Computed values

gas-phase dissociative ionization e⁻ + MoCl3(OMe) → MoCl2(OMe) + Cl⁺ + 2 e⁻ / r²SCAN-D4//ωB97X-D3(BJ) (remark: not checked against measurements) / thermodynamic energy threshold E<sub>thr</sub> at 0 K 16.61 eV
gas-phase reaction e + BO(OH) → B(OH) + O⁺ + 2e / PBE0-D3(BJ)//ωB97X-D3(BJ) (remark: not checked against measurements) / thermodynamic energy threshold E<sub>thr</sub> at 0 K 21.54 eV
SbCl⁻ + F dissociation channel of electron attachment to an isolated SbFCl molecule / PBE0-D3(BJ)//ωB97X-D3(BJ) (remark: not checked against measurements) / thermodynamic energy threshold E<sub>thr</sub> at 0 K 2.76 eV
IrCl⁻ + Cl dissociation channel of electron attachment to an isolated IrCl<sub>2</sub> molecule / B2GP-PLYP-D3(BJ)//ωB97X-D3(BJ) (remark: not checked against measurements; a ground state's spin is unsure) / thermodynamic energy threshold E<sub>thr</sub> at 0 K 2.03 eV
ReOCl⁺ + Cl + 2e⁻ channel in electron ionization of gaseous ReOCl<sub>2</sub> / PBE0-D3(BJ)//ωB97X-D3(BJ) (remark: not checked against measurements) / thermodynamic energy threshold E<sub>thr</sub> at 0 K 13.23 eV
gas-phase dissociative ionization e⁻ + InMe(acac) → InMe + acac⁺ (rearranged) + 2 e⁻, acac: acetylacetonato / ωB97M-V//ωB97X-D3(BJ) (remark: not checked against measurements) / thermodynamic energy threshold E<sub>thr</sub> at 0 K 10.66 eV
gas-phase reaction of Zr(SH) with a free electron to produce Zr and the SH⁻ anion / B2GP-PLYP-D3(BJ)//ωB97X-D3(BJ) (remark: not checked against measurements; a ground state's spin is unsure; an atom's spin-orbit lowering may be too small; the neutral has a lower form) / thermodynamic energy threshold E<sub>thr</sub> at 0 K 1.28 eV
the gas-phase dissociative ionization e⁻ + TaCl4(OAc) → TaCl3(OAc)⁺ + Cl + 2 e⁻ / B2GP-PLYP-D3(BJ)//ωB97X-D3(BJ) (remark: not checked against measurements) / thermodynamic energy threshold E<sub>thr</sub> at 0 K 10.58 eV
gas-phase dissociative electron attachment e⁻ + LaEtCl2 → LaEtCl + Cl⁻ / r²SCAN-D4//ωB97X-D3(BJ) (remark: not checked against measurements) / thermodynamic energy threshold E<sub>thr</sub> at 0 K 1.75 eV
gas-phase dissociative ionization e⁻ + GaMe2(dmp) → GaMe2⁺ + dmp + 2 e⁻, dmp: 3-dimethylaminopropyl / PBE0-D3(BJ)//ωB97X-D3(BJ) (remark: not checked against measurements) / thermodynamic energy threshold E<sub>thr</sub> at 0 K 9.58 eV
gas-phase dissociative ionization e⁻ + SnCl(NMe2)2 → Sn(NMe2)2⁺ + Cl + 2 e⁻ / B2GP-PLYP-D3(BJ)//ωB97X-D3(BJ) (remark: not checked against measurements) / thermodynamic energy threshold E<sub>thr</sub> at 0 K 9.26 eV
electron-impact fragmentation of C<sub>2</sub>F<sub>3</sub>I gas into the positive ion CFI⁺ and the negative ion CF<sub>2</sub>⁻, parent molecule: trifluoroiodoethylene / ωB97M-V//ωB97X-D3(BJ) (remark: not checked against measurements) / thermodynamic energy threshold E<sub>thr</sub> at 0 K 12.87 eV
gas-phase dissociative ionization e⁻ + ZnMe(CF3) → Zn(CF3) + CH3⁺ + 2 e⁻ / B2GP-PLYP-D3(BJ)//ωB97X-D3(BJ) (remark: not checked against measurements) / thermodynamic energy threshold E<sub>thr</sub> at 0 K 12.87 eV
gas-phase DEA channel In(NCO)<sub>2</sub> + e⁻ → In(NCO)⁻ + NCO / PBE0-D3(BJ)//ωB97X-D3(BJ) (remark: not checked against measurements) / thermodynamic energy threshold E<sub>thr</sub> at 0 K 1.10 eV
gas-phase dissociative ionization e⁻ + BMe2(OH2) → BMe2⁺ + H2O + 2 e⁻ / ωB97M-V//ωB97X-D3(BJ) (remark: not checked against measurements) / thermodynamic energy threshold E<sub>thr</sub> at 0 K 6.06 eV
gas-phase electron-impact dissociative ionization e + Rh(PF<sub>3</sub>)<sub>2</sub> → Rh(PF<sub>3</sub>)⁺ + PF<sub>3</sub> + 2e / ωB97M-V//ωB97X-D3(BJ) (remark: not checked against measurements) / thermodynamic energy threshold E<sub>thr</sub> at 0 K 9.05 eV